Computed values

| Formula | Symmetry | Case | Theory | Result |
|---|---|---|---|---|
| Pd4AuCuSn2 | Pmmm, orthorhombic | -3% (001) biaxial strain | r²SCAN | calculated VBM–CBM gap 0.0 eV |
| Sc4PAsBi2 | P2/m, monoclinic | ordered P2/m structure with 46% unlike-atom pairs | GGA-PBEsol | volume 22 Å³ per atom |
| SrPd4O8 | R-3m, rhombohedral | - | BEEF-vdW | volume 16 Å³ per atom |
| BiAs7S12 | Pm, monoclinic | +0.8% (010) biaxial strain | LDA | calculated minimum vertical band gap 0.851 eV |